Simulation summary

Calculations on Mo2Zr2CN3 (Imm2) (-0.5% axial strain in the [010] direction) with r2SCAN yield a maximum first-shell bond length around carbon of 2.342 Å and a mean strain normal to the load axis of 0.151 %. Calculations on InGeTe3 (R-3) (-3% biaxial strain in the (0001) plane) with r2SCAN+D3(BJ) yield a calculated E_gap of 0.59 eV. Calculations on PtHfO4 (I41md) with r2SCAN yield an electron effective mass of 1.03 mₑ. Calculations on MoTiN2 (P4/mmm) with PBEsol yield an atomic volume of 9.6 Å³/atom. With WC, we obtain for TaK2Br6 (Fm-3m) a heat of formation of -1.54 eV atom⁻¹. Calculations on Bi2Sn3Se3Te3 (C2/m) (+1% biaxial strain parallel to (010)) with r2SCAN yield a density of states within about 0.4 eV of the Fermi energy of 0.277 states/eV per atom, an energy relative to the unstrained structure of 2.038 meV per atom and a mean in-plane normal stress in the tension-positive convention of 1.048 GPa. Calculations on AlGaBAs2P (P1) (ordering with P1 symmetry, 56% of pairs unlike) with HSE06 yield a calculated E_gap of 1.30 eV. With Hartree-Fock, we obtain for Ge4OF6 (R3) a calculated direct gap Eg,dir of 11.49 eV.